Computed values

W in Im3̄m, no. 229, Ni(W) by r2SCAN meta-GGA (remark: not checked against measurements) => dissolution energy of Ni, referenced to bulk Ni 1.26 eV
gaseous GeH3(SiH3), name: (silyl)germane by ωB97M-V//ωB97X-D3(BJ) (remark: not checked against measurements) => adiabatic ionisation potential (AIP) 9.42 eV
amorphous mixed oxide of indium, gallium and zinc in the atomic proportions 1:2:1, Zn atom (bonded to 4 O; 2.44 Å from the defect) at interstitial H (charge +1; as a hydroxyl; nearest metals Ga at 2.3 Å, Zn at 2.4 Å, Ga at 2.5 Å, Zn at 2.7 Å and Ga at 2.9 Å) by r2SCAN meta-GGA (remark: such values missed their lab check; a learned potential made the glass) => ⁶⁷Zn quadrupolar coupling constant C_Q 21.5 MHz, ηQ 0.47
bare Cu(111), reaction RuO4 → RuO4* (between the inhibitors) at a full inhibitor layer of benzotriazole (bound by benzotriazole → C6H4N3* + ½ H2; 4.7 per nm²), 1.48 nm² cell by r²SCAN+rVV10 (remark: not checked against measurements; the inhibitors move aside, over an unknown barrier; the top may be a constrained point on the way into the layer) => apparent barrier (transition state vs. separated reactants) 0.61 eV
uncovered TiN(100) compared with amorphous SiO₂ having an OH density of 4.1 nm⁻², initial uptake of tricarbonyl(trimethylenemethane)ruthenium after the inhibitor butanal (100 Pa; a full layer wherever it stays), precursor pressure of 10 Pa by transition-state theory on rev-vdW-DF2//r²SCAN+rVV10 (no better than guessing on published processes) (remark: this method missed its lab check on sticking probabilities; first steps on ideal surfaces, not a film's selectivity; one patch of a glass that a learned potential made; the limits are for a further step that takes 1 s or no time; the reference surface relaxed to a lower form; the slab has a lower form; this approach missed its lab check on selectivity; uptake on TiN(100) is rough) => lower limit of lg(r_TiN(100)/r_SiO₂) at 250 °C -20.7, lower limit of lg(r_TiN(100)/r_SiO₂) at 350 °C -18.8, upper bound on log10(r_TiN(100)/r_SiO₂) at 250 °C -18.3, upper bound on log10(r_TiN(100)/r_SiO₂) at 350 °C -13.3
TiN(100) (clean surface), N atom (bonded to 2 C and Si, and to Ti of the surface; one of 2 alike) of intact adsorbed SiMe2(NMe2)2, coverage = 0.86/nm2 by r²SCAN on r²SCAN+rVV10 geometries (remark: the hole is probably overscreened in this small cell) => QTAIM charge of N in the presence of the core hole, including the hole's charge -1.31 e, Bader electrons gained by the adsorbate upon core-hole creation (overestimates the charge transfer) 0.49
an isolated pair of neutral B and Ni atoms, lowest electronic state found, head-on collision, by centre-of-mass energy by scalar-relativistic ωB97M-V (remark: not checked against measurements) => distance of closest approach r0 at E = 1 eV 1.252 angstrom, distance of closest approach r0 at E = 3 eV 1.185 angstrom, distance of closest approach r0 at E = 10 eV 1.047 angstrom, distance of closest approach r0 at E = 30 eV 0.874 angstrom, distance of closest approach r0 at E = 100 eV 0.678 angstrom, distance of closest approach r0 at E = 300 eV 0.501 angstrom
a-InGaZnO₄ at a low density of 4.75 g/cm³, Zn atom (bonded to 4 O; 3.29 Å from the defect) at interstitial H (charge -1; as H on metal; nearest metals Ga at 1.6 Å, In at 2.9 Å, Zn at 2.9 Å, In at 3.1 Å and Zn at 3.1 Å) by HSE06 on r²SCAN geometries (remark: such values missed their lab check; a learned potential made the glass; the structure isn't a minimum in HSE06; usually not the lowest form at this charge; includes a lasting rearrangement of the glass) => ⁶⁷Zn quadrupolar coupling constant C_Q 27.3 MHz
(101) surface of α-cristobalite SiO₂ with a single-silanol density of 4.9 nm⁻², surface O atom (bonded to Si, and to Hf of the adsorbate; 0.3 Å below the adsorbate-free surface's top heavy atom) beside the adsorbed product of the step O-H* + HfBr4 → O-HfBr3* + HBr, coverage = 0.61/nm2 by HSE06 ΔSCF on r²SCAN+rVV10 geometries (remark: its lab check passed, but had no case like this; the product may have lower forms) => O 1s core-level binding energy (CLBE, from the surface's pre-adsorption vacuum level, aligned to one measured peak) 537.20 eV, O 1s binding energy shift relative to the substrate peak -0.75 eV
cubic BAs in F-43m, P on B's site, neutral, 1e20 defects/cm³ by PBEsol (partly with r²SCAN force constants) + T-matrix and Boltzmann transport (remark: the same calculation in r2SCAN missed its lab check; rough, as its electronic state depends on the k-points; the force constants are rough) => mean defect-induced phonon scattering rate at 1.5 THz 7.6 ns⁻¹, mean defect-induced phonon scattering rate at 2 THz 97 ns⁻¹, mean defect-induced phonon scattering rate at 3 THz 120 ns⁻¹, mean defect-induced phonon scattering rate at 4 THz 83 ns⁻¹, mean defect-induced phonon scattering rate at 6 THz 65 ns⁻¹, mean defect-induced phonon scattering rate at 8 THz 51 ns⁻¹
reaction (EtCp)* → cyclo[C(CHCH3)CHCHCHCH]* + H* on Al/Co-terminated CoAl(110) by RPBE//rev-vdW-DF2 => barrier height from the adsorbed reactant to the transition state 0.49 eV
Si(100)-(2×1):Cl with one Cl on each dimer atom, etch step (*Si)2(*SiCl)SiCl + Cl2(g) → (*Si)2SiCl2 + *SiCl2 (Cl2 breaking the Si-Si dimer bond), cell area 1.18 nm² by r²SCAN+rVV10 => length of the new Si-Cl bond in the product (shorter of two) 2.11 Å, length of the new Si-Cl bond in the product (longer of two) 2.11 Å
a-Al₂O₃ with an OH site density of 7.2 sites/nm², reaction SiMe3Cl → SiMe3* + Cl* (SiMe3Cl = chlorotrimethylsilane), surface cell area 1.11 nm², p = 10 Pa by transition-state theory on ωB97M-V//r²SCAN+rVV10 (remark: r2SCAN+rVV10 missed its lab check on sticking probabilities; one patch of a glass that a learned potential made; the product can fall back, so it assumes a further step that takes 1 s; the slab has a lower form; with estimated vibrations) => log10(net TOF / s⁻¹) at 150 °C, without competing reactions -9.2, log10(net TOF / s⁻¹) at 250 °C, without competing reactions -10.2, log10(net TOF / s⁻¹) at 350 °C, without competing reactions -10.9, log10(net TOF / s⁻¹) at 450 °C, without competing reactions -11.4
Janus WSSe monolayer (Se-W-S, S facing up) on a single WSe₂ layer in AbA CbC registry, sites labeled bottom to top, uppercase for anions and lowercase for cations, strained to the same lattice parameter by HSE06-D3(BJ) on r²SCAN+rVV10 geometries (remark: not checked against measurements) => out-of-plane potential difference (top minus bottom, in vacuum) -728.1 mV
CH₃CHCH on the Mo/Si-terminated (110) surface of tetragonal MoSi₂ by rev-vdW-DF2 (remark: this method missed its lab check) => ΔE_form (ref. CH₄(g) and H₂(g)) 2.04 eV
the reaction MoCp(CO)2(NO)* → MoCp(CO)2* + NO* on Mo(110) by r²SCAN+rVV10//rev-vdW-DF2 (remark: this method puts whole depositions too far uphill) => surface reaction energy ΔE, each adsorbate in its own cell -0.49 eV